DFT results

O vacancy with added SH near the a-Al2O3/a-InGaZnO4 interface, 0.2 Å from interface 1 on the amorphous InGaZnO4 side / r2SCAN (remark: one site in one model; a metastable level in HSE06; the glass itself may hold the carrier; the passivant doesn't stay bonded at the defect; the same calculation in HSE06 missed its lab check) / thermodynamic charge-state transition energy (+2/+1) measured from the valence band top of amorphous InGaZnO4: 0.64 eV
O_i near the a-HfO2/a-InGaZnO4 interface, 0.5 Å into the amorphous HfO2 from interface 1, bonded to 1 Hf + 1 O + 1 Zn at charge 0, bonded to 1 Hf + 1 In + 1 Zn at charge -2 / TASK (remark: one site in one model; a metastable level in HSE06; includes a wider rearrangement of the stack; not converged with the cell's size; its depth differs with its charge; the same calculation in HSE06 missed its lab check) / thermodynamic charge-state transition energy (-1/-2) measured from the valence band top of amorphous InGaZnO4: 0.92 eV
Ga vacancy plus added H near the amorphous SiO2/amorphous InGaZnO4 interface, 2.6 Å from interface 1 on the amorphous InGaZnO4 side / r2SCAN (remark: one site in one model; one charge is only metastable; the glass itself may hold the carrier; includes a wider rearrangement of the stack; the same calculation in HSE06 missed its lab check) / thermodynamic charge-state transition energy (+3/+2) measured from the valence band top of amorphous InGaZnO4: -0.11 eV